Relaxed structures from a DFT study of Si on Ga's site at the Sb core of the 90° Shockley partial in GaSb (F-43m)

They can include metastable forms and reference structures, such as a clean host or a free molecule. Learned potentials proposed many of the starting structures, and made any amorphous part.

The defect in the dipole's cell (Ga287Sb288Si, charge -1), relaxed in r2SCAN:
576
Lattice="21.2393 -21.3152 0.0118 23.7565 21.3152 -0.032 0 0 17.3492" pbc="T T T"
Sb 22.12 -18.213 0.03
Ga 24.594 -17.317 0.022
Sb 16.969 -14.65 0.027
Sb 24.485 -14.661 0.015
Ga 19.478 -13.758 0.025
Ga 26.95 -13.731 0.004
Sb 11.883 -11.114 0.028
Sb 19.442 -11.094 0.016
Sb 26.909 -11.092 -0.002
Ga 21.951 -10.211 0.009
Sb 21.981 -7.55 0.007
Ga 24.488 -6.659 -0.001
Ga 31.885 -6.745 0.002
Ga 9.304 -6.626 0.023
Ga 16.981 -6.65 0.004
Sb 9.214 -3.961 0.026
Sb 17.104 -3.988 -0.004
Sb 24.607 -3.998 -0.004
Sb 39.164 -4.035 0.017
Ga 4.148 -3.107 0.027
Ga 19.654 -3.109 -0.001
Sb 20.012 -0.461 -0.001
Sb 41.282 -0.463 0.014
Sb 38.342 3.043 0.041
Sb 22.855 3.104 -0.007
Sb 15.519 3.235 -0.002
Ga 25.381 4.006 -0.009
Ga 40.835 4.002 0.017
Ga 17.996 4.059 -0.002
Sb 33.107 6.569 0.001
Sb 18.065 6.692 -0.001
Sb 25.501 6.664 -0.006
Ga 28.025 7.541 -0.002
Ga 35.636 7.5 0.011
Ga 20.548 7.573 -0.008
Sb 20.57 10.22 -0.002
Sb 28.063 10.205 -0.001
Ga 15.607 11.055 0.011
Ga 23.058 11.112 -0.008
Ga 30.583 11.087 0.011
Sb 15.573 13.69 0.045
Sb 23.019 13.767 -0.005
Sb 30.557 13.758 0
Ga 18.027 14.631 -0.005
Ga 25.512 14.655 -0.007
Sb 25.408 17.311 -0.008
Ga 20.379 18.199 0.001
Ga 34.357 -3.256 0.092
Sb 3.78 -0.451 0.111
Ga 1.239 0.444 0.052
Ga 8.603 0.426 0.085
Ga 38.734 0.377 0.138
Ga 33.078 3.864 0.057
Ga 14.947 0.676 0.342
Sb 34.938 -0.713 0.423
Ga 12.659 0.663 1.342
Sb 13.227 -3.865 2.007
Sb 11.88 3.154 2.025
Sb 30.628 -11.098 2.138
Ga 13.173 -6.554 2.099
Ga 15.856 -3.048 2.143
Sb 31.088 -0.504 2.112
Ga 26.288 0.454 2.099
Sb 26.639 3.102 2.146
Ga 7.033 4.051 2.127
Ga 14.289 4.15 2.131
Ga 9.418 7.591 2.095
Sb 18.386 -18.204 2.204
Ga 20.872 -17.302 2.199
Sb 20.753 -14.647 2.188
Sb 28.192 -14.625 2.155
Ga 15.66 -13.801 2.198
Ga 23.244 -13.761 2.18
Sb 15.653 -11.111 2.181
Sb 23.199 -11.105 2.174
Ga 33.127 -10.278 2.152
Ga 10.624 -10.173 2.197
Ga 18.176 -10.21 2.188
Ga 25.687 -10.207 2.171
Sb 33.114 -7.654 2.152
Sb 25.709 -7.556 2.167
Sb 10.634 -7.473 2.185
Sb 18.211 -7.536 2.19
Ga 35.577 -6.758 2.233
Ga 20.739 -6.659 2.178
Ga 28.203 -6.677 2.154
Sb 5.456 -3.973 2.204
Sb 20.865 -3.995 2.182
Sb 28.296 -4.023 2.157
Ga 30.791 -3.16 2.166
Ga 23.392 -3.094 2.164
Ga 37.999 -3.102 2.206
Ga 7.964 -3.025 2.238
Sb 16.411 -0.432 2.241
Sb 23.731 -0.444 2.151
Ga 18.901 0.447 2.197
Ga 42.519 0.455 2.164
Sb 4.597 3.097 2.18
Sb 19.148 3.103 2.168
Ga 36.966 3.838 2.208
Ga 21.644 4.004 2.164
Ga 29.213 3.958 2.157
Sb 29.299 6.633 2.157
Sb 36.893 6.552 2.179
Sb 21.761 6.661 2.161
Sb 14.353 6.759 2.163
Ga 31.851 7.479 2.191
Ga 16.846 7.569 2.168
Ga 24.261 7.563 2.162
Sb 16.852 10.201 2.176
Sb 24.302 10.222 2.163
Sb 31.873 10.181 2.173
Ga 19.325 11.105 2.163
Ga 26.808 11.114 2.164
Sb 19.28 13.752 2.163
Sb 26.786 13.777 2.166
Ga 21.758 14.644 2.163
Ga 29.295 14.677 2.171
Sb 21.647 17.293 2.159
Ga 24.117 18.193 2.157
Sb 23.785 20.851 2.168
Sb 35.571 -4.129 2.273
Sb 37.475 -0.519 2.284
Ga 5.089 0.453 2.263
Sb 34.315 2.978 2.255
Sb 7.68 -0.361 2.423
Ga 33.581 0.397 2.41
Sb 12.669 -0.381 3.873
Ga 12.078 -2.977 4.229
Ga 10.675 4.106 4.225
Sb 10.659 6.735 4.248
Sb 24.484 -14.659 4.35
Ga 26.961 -13.769 4.339
Sb 19.453 -11.097 4.349
Sb 26.909 -11.122 4.334
Ga 14.394 -10.162 4.337
Ga 21.959 -10.213 4.343
Ga 29.39 -10.249 4.314
Sb 21.989 -7.555 4.34
Sb 29.384 -7.617 4.321
Sb 14.41 -7.468 4.308
Ga 31.881 -6.832 4.317
Ga 24.49 -6.656 4.334
Sb 31.895 -4.217 4.31
Sb 39.217 -4.052 4.349
Sb 24.607 -4.001 4.328
Ga 19.618 -3.085 4.346
Ga 27.111 -3.109 4.322
Sb 27.401 -0.458 4.305
Ga 29.902 0.419 4.268
Ga 38.915 0.433 4.262
Ga 1.252 0.452 4.349
Sb 30.443 3.046 4.345
Sb 15.437 3.1 4.274
Sb 22.868 3.107 4.328
Sb 8.208 3.225 4.33
Ga 17.923 3.987 4.329
Ga 25.396 4.006 4.317
Ga 40.853 4.012 4.336
Sb 18.035 6.641 4.333
Sb 25.516 6.67 4.322
Ga 20.522 7.541 4.328
Ga 35.633 7.503 4.344
Ga 13.13 7.604 4.33
Ga 28.041 7.559 4.32
Sb 13.121 10.227 4.331
Sb 20.556 10.194 4.327
Sb 28.088 10.232 4.326
Ga 15.616 11.06 4.347
Ga 23.044 11.096 4.332
Ga 30.614 11.134 4.331
Sb 23.008 13.751 4.333
Sb 30.621 13.825 4.33
Ga 18.054 14.622 4.344
Ga 25.499 14.642 4.332
Sb 25.385 17.297 4.33
Ga 20.426 18.195 4.342
Sb 22.128 -18.208 4.368
Ga 24.603 -17.31 4.362
Sb 16.987 -14.646 4.358
Ga 19.492 -13.756 4.356
Sb 11.882 -11.111 4.362
Ga 16.956 -6.609 4.356
Ga 9.387 -6.504 4.362
Sb 17.044 -3.936 4.364
Sb 9.413 -3.793 4.366
Ga 4.114 -3.121 4.361
Sb 3.763 -0.461 4.364
Sb 41.418 -0.461 4.369
Sb 19.983 -0.439 4.419
Ga 15.154 0.428 4.39
Ga 22.531 0.456 4.353
Sb 38.363 3.066 4.365
Ga 33.07 3.866 4.426
Sb 33.101 6.57 4.391
Sb 15.597 13.689 4.366
Ga 34.324 -3.291 4.452
Ga 8.792 0.658 4.698
Sb 33.925 -0.687 4.874
Ga 11.074 0.649 5.698
Sb 31.264 -0.64 6.26
Ga 30.762 -3.222 6.449
Sb 37.778 -0.478 6.447
Sb 11.822 3.139 6.373
Ga 9.43 7.575 6.438
Sb 18.38 -18.203 6.544
Ga 20.87 -17.306 6.541
Sb 20.751 -14.649 6.529
Sb 28.191 -14.615 6.523
Ga 23.244 -13.765 6.523
Ga 15.709 -13.745 6.52
Sb 15.676 -11.074 6.502
Sb 23.196 -11.108 6.515
Sb 30.634 -11.102 6.479
Ga 10.623 -10.17 6.527
Ga 18.197 -10.197 6.514
Ga 25.685 -10.214 6.501
Ga 33.12 -10.242 6.509
Sb 25.703 -7.564 6.502
Sb 33.115 -7.617 6.51
Sb 10.633 -7.474 6.529
Sb 18.229 -7.535 6.507
Ga 35.602 -6.782 6.549
Ga 20.752 -6.658 6.506
Ga 28.197 -6.697 6.491
Ga 13.168 -6.555 6.498
Sb 28.274 -4.053 6.49
Sb 5.428 -4.009 6.52
Sb 20.874 -4 6.5
Sb 13.215 -3.863 6.486
Ga 7.923 -3.054 6.515
Ga 23.4 -3.1 6.497
Ga 37.985 -3.144 6.504
Sb 23.741 -0.451 6.507
Ga 26.247 0.476 6.479
Ga 42.612 0.47 6.52
Sb 4.597 3.11 6.523
Sb 19.125 3.093 6.502
Sb 26.62 3.118 6.493
Ga 14.306 4.005 6.46
Ga 21.635 3.992 6.492
Ga 29.176 4 6.48
Ga 37.06 3.987 6.526
Ga 7.043 4.064 6.527
Sb 14.332 6.655 6.477
Sb 21.755 6.654 6.497
Sb 29.282 6.665 6.497
Sb 36.956 6.655 6.512
Ga 16.815 7.535 6.498
Ga 24.26 7.548 6.492
Ga 31.822 7.535 6.521
Sb 16.84 10.178 6.512
Sb 24.299 10.208 6.498
Sb 31.862 10.217 6.51
Ga 19.323 11.07 6.499
Ga 26.806 11.094 6.497
Sb 19.296 13.715 6.498
Sb 26.774 13.756 6.498
Ga 21.767 14.639 6.508
Ga 29.281 14.646 6.496
Sb 21.669 17.292 6.51
Ga 24.139 18.2 6.512
Sb 23.885 20.868 6.534
Sb 35.582 -4.154 6.588
Ga 15.808 -3.006 6.556
Sb 7.338 -0.437 6.621
Ga 4.856 0.447 6.576
Ga 18.673 0.452 6.58
Sb 34.539 3.043 6.593
Sb 16.07 -0.346 6.738
Ga 35.32 0.472 6.802
Sb 11.071 -0.414 8.207
Ga 30.104 0.435 8.485
Ga 29.414 -10.208 8.648
Sb 14.443 -7.518 8.645
Ga 27.117 -3.095 8.65
Ga 11.71 -3.007 8.557
Sb 27.522 -0.454 8.586
Ga 38.914 0.428 8.615
Sb 30.471 3.079 8.618
Ga 10.688 4.085 8.56
Sb 10.649 6.713 8.605
Ga 13.133 7.558 8.642
Sb 13.125 10.185 8.646
Sb 22.132 -18.209 8.713
Ga 24.603 -17.31 8.702
Sb 24.494 -14.653 8.691
Sb 16.978 -14.638 8.698
Ga 19.488 -13.751 8.698
Ga 26.959 -13.719 8.68
Sb 11.881 -11.098 8.701
Sb 19.446 -11.089 8.69
Sb 26.922 -11.077 8.673
Ga 14.405 -10.196 8.674
Ga 21.955 -10.207 8.683
Sb 29.428 -7.564 8.658
Sb 21.983 -7.547 8.681
Ga 24.49 -6.656 8.672
Ga 31.92 -6.7 8.672
Ga 9.303 -6.624 8.699
Ga 16.981 -6.647 8.678
Sb 31.964 -4.052 8.657
Sb 39.21 -4.092 8.655
Sb 9.212 -3.959 8.702
Sb 17.101 -3.986 8.67
Sb 24.607 -3.996 8.668
Ga 4.153 -3.111 8.711
Ga 19.651 -3.107 8.673
Sb 20.008 -0.46 8.673
Sb 41.405 -0.463 8.673
Ga 22.521 0.459 8.654
Sb 8.27 3.104 8.665
Sb 22.853 3.107 8.666
Sb 38.36 3.06 8.692
Sb 15.518 3.233 8.671
Ga 33.078 3.9 8.692
Ga 25.38 4.009 8.661
Ga 40.854 4.017 8.685
Ga 17.995 4.059 8.669
Sb 33.1 6.595 8.676
Sb 18.065 6.692 8.669
Sb 25.5 6.667 8.668
Ga 28.024 7.543 8.67
Ga 35.629 7.522 8.67
Ga 20.549 7.572 8.668
Sb 20.571 10.219 8.675
Sb 28.062 10.208 8.673
Ga 15.61 11.051 8.683
Ga 23.06 11.108 8.67
Ga 30.582 11.088 8.685
Sb 15.584 13.686 8.712
Sb 23.023 13.761 8.677
Sb 30.556 13.759 8.675
Ga 18.055 14.585 8.661
Ga 25.516 14.652 8.675
Sb 25.413 17.307 8.68
Ga 20.409 18.185 8.673
Ga 34.467 -3.268 8.801
Sb 3.806 -0.452 8.812
Ga 8.6 0.425 8.763
Ga 1.279 0.452 8.772
Ga 14.947 0.675 9.016
Sb 34.999 -0.686 9.239
Ga 12.66 0.661 10.016
Sb 37.58 -0.649 10.625
Sb 13.227 -3.864 10.682
Sb 31.072 -0.489 10.745
Sb 11.88 3.152 10.699
Sb 28.192 -14.625 10.831
Sb 23.201 -11.103 10.848
Sb 30.627 -11.1 10.813
Ga 33.126 -10.287 10.824
Ga 25.69 -10.204 10.844
Sb 33.111 -7.662 10.822
Sb 25.714 -7.552 10.838
Ga 28.208 -6.671 10.823
Ga 13.173 -6.553 10.775
Sb 28.3 -4.015 10.818
Ga 38.002 -3.258 10.838
Ga 30.796 -3.15 10.825
Ga 23.386 -3.094 10.833
Ga 15.856 -3.047 10.819
Sb 23.719 -0.444 10.825
Ga 26.269 0.458 10.763
Sb 19.148 3.105 10.842
Sb 26.634 3.103 10.818
Ga 36.94 3.86 10.838
Ga 21.644 4.006 10.84
Ga 29.208 3.958 10.816
Ga 7.035 4.051 10.805
Ga 14.29 4.147 10.805
Sb 29.296 6.634 10.83
Sb 36.885 6.568 10.835
Sb 21.76 6.662 10.839
Sb 14.354 6.757 10.836
Ga 9.419 7.588 10.77
Ga 16.848 7.563 10.84
Ga 24.261 7.561 10.838
Sb 16.854 10.194 10.848
Sb 24.303 10.22 10.843
Ga 19.327 11.099 10.846
Ga 26.809 11.112 10.842
Sb 26.787 13.774 10.846
Ga 21.759 14.64 10.845
Sb 21.644 17.292 10.847
Ga 24.116 18.193 10.844
Sb 18.392 -18.198 10.877
Ga 20.881 -17.298 10.877
Sb 20.753 -14.645 10.864
Ga 15.659 -13.798 10.864
Ga 23.246 -13.759 10.855
Sb 15.651 -11.109 10.853
Ga 10.623 -10.169 10.874
Ga 18.175 -10.211 10.861
Sb 10.634 -7.471 10.862
Sb 18.209 -7.537 10.864
Ga 35.588 -6.822 10.92
Ga 20.737 -6.659 10.851
Sb 5.46 -3.975 10.887
Sb 20.86 -3.996 10.855
Ga 7.966 -3.026 10.918
Sb 16.412 -0.432 10.917
Ga 18.902 0.448 10.873
Ga 42.501 0.463 10.872
Sb 34.288 3.011 10.913
Sb 4.601 3.096 10.861
Ga 31.845 7.487 10.866
Sb 31.87 10.186 10.851
Sb 19.282 13.747 10.852
Ga 29.297 14.675 10.85
Sb 23.772 20.852 10.87
Sb 35.564 -4.195 10.988
Ga 5.102 0.454 10.958
Sb 7.689 -0.361 11.108
Ga 33.54 0.446 11.105
Sb 12.672 -0.381 12.549
Ga 12.081 -2.976 12.906
Ga 29.886 0.423 12.911
Ga 38.599 0.439 12.944
Sb 15.438 3.101 12.95
Ga 10.677 4.104 12.9
Sb 10.658 6.731 12.922
Sb 22.129 -18.209 13.046
Ga 24.604 -17.31 13.04
Sb 16.967 -14.659 13.03
Sb 24.482 -14.66 13.025
Ga 19.48 -13.767 13.029
Ga 26.959 -13.77 13.014
Sb 11.881 -11.118 13.035
Sb 19.444 -11.105 13.022
Sb 26.906 -11.124 13.008
Ga 29.388 -10.253 12.988
Ga 14.392 -10.167 13.012
Ga 21.953 -10.22 13.017
Sb 21.984 -7.56 13.012
Sb 29.378 -7.62 12.992
Sb 14.409 -7.471 12.983
Ga 31.879 -6.845 12.989
Ga 24.486 -6.66 13.004
Ga 16.955 -6.611 13.031
Ga 9.39 -6.506 13.04
Sb 31.874 -4.226 12.974
Sb 24.6 -4.004 12.996
Sb 17.044 -3.938 13.039
Sb 9.417 -3.795 13.044
Ga 4.113 -3.12 13.04
Ga 19.617 -3.086 13.021
Ga 27.103 -3.11 12.983
Sb 3.751 -0.461 13.049
Sb 27.386 -0.458 12.968
Sb 41.194 -0.465 12.977
Ga 1.233 0.45 13.045
Ga 22.53 0.455 13.031
Sb 30.426 3.046 13.016
Sb 22.867 3.105 13.003
Sb 38.319 3.09 12.997
Sb 8.211 3.223 13.006
Ga 17.924 3.986 13.005
Ga 25.396 4.004 12.992
Ga 40.846 3.996 13.002
Sb 18.035 6.641 13.008
Sb 25.515 6.668 12.999
Ga 20.522 7.542 13.007
Ga 35.63 7.494 13.016
Ga 13.13 7.598 13.004
Ga 28.041 7.555 12.996
Sb 13.118 10.219 13.004
Sb 20.554 10.196 13.011
Sb 28.089 10.229 13.003
Ga 15.619 11.031 13.025
Ga 23.043 11.096 13.011
Ga 30.614 11.133 13.011
Sb 23.005 13.752 13.015
Sb 30.623 13.823 13.009
Ga 18.04 14.62 13.03
Ga 25.497 14.641 13.011
Sb 25.383 17.296 13.012
Ga 20.39 18.201 13.012
Sb 39.183 -4.043 13.059
Sb 19.983 -0.439 13.096
Ga 15.156 0.428 13.066
Ga 33.045 3.867 13.093
Sb 33.095 6.57 13.07
Sb 15.598 13.654 13.056
Ga 34.302 -3.314 13.151
Ga 8.802 0.658 13.378
Sb 33.768 -0.694 13.533
Ga 11.082 0.651 14.377
Sb 31.18 -0.67 14.937
Sb 11.825 3.141 15.049
Ga 30.734 -3.271 15.127
Ga 14.308 4.007 15.136
Ga 9.428 7.569 15.111
Sb 18.354 -18.208 15.215
Ga 20.854 -17.315 15.21
Sb 20.737 -14.658 15.204
Sb 28.189 -14.619 15.197
Ga 15.696 -13.765 15.2
Ga 23.233 -13.773 15.196
Sb 15.668 -11.089 15.177
Sb 23.187 -11.116 15.189
Sb 30.627 -11.111 15.153
Ga 33.113 -10.257 15.183
Ga 10.626 -10.18 15.205
Ga 18.19 -10.207 15.189
Ga 25.677 -10.223 15.175
Sb 25.692 -7.572 15.174
Sb 33.097 -7.635 15.187
Sb 10.635 -7.481 15.205
Sb 18.226 -7.542 15.181
Ga 35.586 -6.816 15.224
Ga 20.75 -6.662 15.18
Ga 28.186 -6.71 15.164
Ga 13.169 -6.558 15.174
Sb 28.243 -4.064 15.157
Sb 5.431 -4.01 15.194
Sb 20.875 -4.003 15.173
Sb 13.217 -3.866 15.161
Ga 7.925 -3.054 15.19
Ga 23.402 -3.102 15.17
Ga 37.9 -3.14 15.208
Ga 15.81 -3.006 15.232
Sb 23.748 -0.454 15.183
Sb 37.562 -0.449 15.211
Ga 4.862 0.447 15.246
Ga 42.439 0.446 15.171
Ga 26.257 0.471 15.157
Sb 4.598 3.108 15.197
Sb 19.125 3.093 15.178
Sb 26.618 3.115 15.17
Ga 37.062 3.95 15.217
Ga 21.636 3.99 15.169
Ga 29.172 3.996 15.161
Ga 7.044 4.062 15.201
Sb 36.94 6.625 15.186
Sb 14.332 6.656 15.154
Sb 21.755 6.651 15.173
Sb 29.282 6.66 15.174
Ga 16.818 7.53 15.178
Ga 24.26 7.546 15.169
Ga 31.823 7.528 15.206
Sb 16.841 10.17 15.196
Sb 24.299 10.206 15.174
Sb 31.863 10.211 15.188
Ga 19.317 11.082 15.18
Ga 26.806 11.092 15.172
Sb 19.279 13.732 15.19
Sb 26.775 13.754 15.173
Ga 29.281 14.646 15.171
Ga 21.751 14.651 15.18
Sb 21.642 17.308 15.185
Ga 24.116 18.206 15.179
Sb 23.768 20.866 15.178
Sb 35.528 -4.193 15.283
Sb 7.341 -0.438 15.294
Ga 18.673 0.451 15.257
Sb 34.526 3.003 15.261
Sb 16.071 -0.346 15.415
Si 35.064 0.4 15.466
Sb 11.074 -0.415 16.883
Ga 11.711 -3.008 17.232
Ga 30.119 0.437 17.218
Ga 10.688 4.087 17.235
Ga 29.398 -10.229 17.322
Sb 29.399 -7.592 17.334
Sb 14.444 -7.523 17.319
Sb 31.897 -4.112 17.335
Ga 27.119 -3.105 17.334
Sb 27.537 -0.463 17.262
Ga 22.527 0.456 17.332
Sb 8.272 3.104 17.339
Sb 30.468 3.077 17.301
Sb 10.649 6.713 17.28
Ga 13.132 7.56 17.318
Sb 13.123 10.187 17.323
Ga 14.405 -10.203 17.351
